{"compound": "FePS", "space_group": "P21/c", "system": "Os substituting for Fe, 1 out of 12", "method": "DFT-r2SCAN", "length of lattice vector a [Å]": 5.524, "unit-cell parameter b [Å]": 5.519, "lattice parameter c [Å]": 5.574, "mean dopant–neighbour distance over the 6 closest atoms [Å]": 2.318, "atomic volume change ΔΩ/Ω0 [%]": 1.544}
{"compound": "PbTa2V2O11", "space_group": "R-3m", "method": "DFT-HSE06", "length of lattice vector a [Å]": 5.551, "lattice parameter c [Å]": 27.17, "ρ_calc [g/cc]": 5.818, "average nearest-neighbor distance [Å]": 1.814, "avg. distance from Ta to its 6 NNs [Å]": 1.975}
{"compound": "BaSi4O9", "space_group": "P-6c2", "system": "Te substituting for Si (6-fold site), 1 out of 8", "method": "DFT-r2SCAN", "length of lattice vector a [Å]": 6.681, "lattice parameter c [Å]": 9.777, "mean dopant–neighbour distance over the 6 closest atoms [Å]": 2.150, "atomic volume change ΔΩ/Ω0 [%]": 9.786}
{"compound": "Heusler TaCo2Al", "system": "W substituting for Co, 1 out of 16", "method": "DFT-r2SCAN", "length of lattice vector a [Å]": 5.953, "mean dopant–neighbour distance over the 8 closest atoms [Å]": 2.622, "atomic volume change ΔΩ/Ω0 [%]": 1.642}
{"compound": "Hg4STe3", "space_group": "P-4m2", "method": "DFT-r2SCAN", "length of lattice vector a [Å]": 4.556, "lattice parameter c [Å]": 12.74}
{"compound": "Zr5GaSn3", "space_group": "P63/mcm", "system": "Hf substituting for Zr (8-fold site), 1 in 20", "method": "DFT-r2SCAN", "length of lattice vector a [Å]": 8.691, "lattice parameter c [Å]": 5.887, "mean dopant–neighbour distance over the 8 closest atoms [Å]": 3.028, "atomic volume change ΔΩ/Ω0 [%]": -0.173}
{"compound": "Ba2GeSe4", "space_group": "P21/m", "system": "Te substituting for Se (site 2 of 3), 1 out of 16", "method": "DFT-r2SCAN", "length of lattice vector a [Å]": 7.137, "unit-cell parameter b [Å]": 7.154, "lattice parameter c [Å]": 9.241, "mean shortest interatomic distance from the doping site [Å]": 2.574, "atomic volume change ΔΩ/Ω0 [%]": 1.319}
{"compound": "Co2Pt3Ni2", "space_group": "R3m", "system": "Au substituting for Pt (next to 3 Ni and 9 Pt), with 8.33% gold", "method": "DFT-PBEsol", "length of lattice vector a [Å]": 2.650, "lattice parameter c [Å]": 44.30, "mean dopant–neighbour distance over the 12 closest atoms [Å]": 2.712, "atomic volume change ΔΩ/Ω0 [%]": 0.545}
{"compound": "MgZrPtAg", "space_group": "F-43m", "method": "DFT-r2SCAN", "length of lattice vector a [Å]": 6.601, "ρ_calc [g/cc]": 9.662, "average nearest-neighbor distance [Å]": 2.858, "shortest nearest-neighbor distance [Å]": 2.858}
{"compound": "La2ScAlO6", "space_group": "P21/c", "system": "Sr substituting for Sc, 1 out of 4", "method": "DFT-r2SCAN", "length of lattice vector a [Å]": 5.614, "unit-cell parameter b [Å]": 5.636, "lattice parameter c [Å]": 9.678, "mean dopant–neighbour distance over the 6 closest atoms [Å]": 2.323, "atomic volume change ΔΩ/Ω0 [%]": 4.044}
{"compound": "Ba2MgAu4Ge3", "space_group": "P-4m2", "method": "DFT-r2SCAN", "length of lattice vector a [Å]": 4.611, "lattice parameter c [Å]": 10.87}
{"compound": "Y2CN2O2", "space_group": "P63/mmc", "system": "Al substituting for C, 1 out of 6", "method": "DFT-r2SCAN", "length of lattice vector a [Å]": 3.709, "lattice parameter c [Å]": 16.78, "mean dopant–neighbour distance over the 2 closest atoms [Å]": 1.695, "atomic volume change ΔΩ/Ω0 [%]": 2.617}
{"compound": "PdAl2", "space_group": "Fm-3m", "system": "Sb substituting for Pd, 1 out of 16", "method": "DFT-r2SCAN", "length of lattice vector a [Å]": 5.938, "mean dopant–neighbour distance over the 8 closest atoms [Å]": 2.817, "atomic volume change ΔΩ/Ω0 [%]": 1.821}
{"compound": "YCu4Ga8", "space_group": "C2/m", "system": "Co substituting for Cu, 1 out of 8", "method": "DFT-r2SCAN", "length of lattice vector a [Å]": 10.12, "unit-cell parameter b [Å]": 8.638, "lattice parameter c [Å]": 5.197, "mean dopant–neighbour distance over the 10 closest atoms [Å]": 2.558, "atomic volume change ΔΩ/Ω0 [%]": -1.505}
{"compound": "Sn2Ge7Si3", "space_group": "Cm", "system": "Al substituting for Si (next to 2 Ge and 2 Si), with 16.7% aluminum", "method": "DFT-r2SCAN", "length of lattice vector a [Å]": 15.29, "unit-cell parameter b [Å]": 4.028, "lattice parameter c [Å]": 9.760, "mean dopant–neighbour distance over the 4 closest atoms [Å]": 2.500, "atomic volume change ΔΩ/Ω0 [%]": 0.614}
{"compound": "MgInAlTe4", "space_group": "I-4", "system": "Ti substituting for In, 1 out of 5", "method": "DFT-r2SCAN", "length of lattice vector a [Å]": 6.225, "lattice parameter c [Å]": 12.37, "mean dopant–neighbour distance over the 4 closest atoms [Å]": 2.703, "atomic volume change ΔΩ/Ω0 [%]": -0.168}